Calculated properties

* bond-switch-generated a-SiO2 of normal density, reaction Si-O + HF → Si-F + H-O of one molecule with one Si-O bond, representative scissile bond of 1.63 Å, attacked Si center 4-fold coordinated by O, departing O 2-fold by Si with a bond angle of 130°: r²SCAN+rVV10 (remark: not checked against measurements; the glass is a bond-switching model) pre-reaction complex (PRC) formation energy from the free gas molecule and the empty glass host -0.52 eV
* hydrogenated amorphous silicon carbonitride (SiCN:H) with 39% H (modelled as Si36N22C28H54), reaction Si-CH3 + HF → Si-F + CH4 of one molecule with one Si-CH3 bond, at one 1.87 Å bond picked as typical, with the attacked Si bonded to 1 H and 3 C, and the leaving C to 3 H and 1 Si at angles of 105°, 113° and 114° to the bond: rev-vdW-DF2 on r²SCAN+rVV10 geometries (remark: not checked against measurements; the glass is a bond-switching model) pre-reaction complex (PRC) formation energy from the free gas molecule and the empty glass host -0.55 eV
* SrTiO3 (amorphous), reaction Ti-O + H2O → Ti-OH + H-O of one molecule with one Ti-O bond, at one 1.96 Å bond selected for low product energy, attacked Ti coordinated by 5 O, leaving O by 2 Ti and 1 Sr, its other bonds at 103° and 121° to the breaking bond: PBE0-D3(BJ) on r²SCAN+rVV10 geometries (remark: not checked against measurements; a learned potential made the glass; other bonds change too; the search is unsure in glasses with a metal) pre-reaction complex (PRC) formation energy from the free gas molecule and the empty glass host -0.02 eV
* a-SiCN:H with 21 at.% H (modeled as Si46N32C26H28), reaction Si-H + NH3 → Si-NH2 + H2 of one molecule with one Si-H bond, at one 1.49 Å bond picked for a low product, with the attacked Si bonded to 1 H, 2 N and 1 C, and the leaving H to 1 Si: PBE0-D3(BJ) on r²SCAN+rVV10 geometries (remark: not checked against measurements; the glass is a bond-switching model; this glass's gap and easiest reactions may be those of defects) pre-reaction complex (PRC) formation energy from the free gas molecule and the empty glass host -0.44 eV